Simulation summary

Calculations on an intermediate of the gas-phase ligand exchange Mo(CH2CHCH2)Cp(CO)2 + SiH3N(CH3)2 → Mo(N(CH3)2)Cp(CO)2 + SiH3CH2CHCH2 (singlet spin state, has both the bonds the reaction breaks and those it forms, lies off the path) with ωB97M-V//ωB97X-D3(BJ) (remark: not checked against measurements) yield an enthalpy at 298 K relative to the separated reactants of 125.9 kJ/mol.

Calculations on the reaction Ni(tmeda)Cl* + AlH(CH3)2Cl* → Ni(tmeda)(CH3)Cl* + AlH(CH3)Cl* on Al-terminated NiAl(100) (tmeda: tetramethylethylenediamine) with rev-vdW-DF2 (remark: this method puts whole depositions too far uphill; a bond is so stretched that an adsorbate may be little more than its pieces) yield a reaction energy (each species adsorbed separately) of 0.80 eV.